Calculations on an O atom (bonded to 1 In, 2 Ga and 1 Zn; 3.26 Å from the defect) at an O vacancy holding one H (charge +1; as H on metal; the missing O was bonded to 1 In, 1 Ga and 1 Zn; nearest metals Ga at 2.0 Å, In at 2.3 Å, Zn at 2.5 Å, Ga at 2.8 Å and Ga at 3.2 Å) in am-InGaZnO₄ with LAK on r2SCAN geometries (remark: such values missed their lab check; a learned potential made the glass; the sign means little, as η is near 1) yield a quadrupole coupling C_Q of ¹⁷O of -1.23 MHz.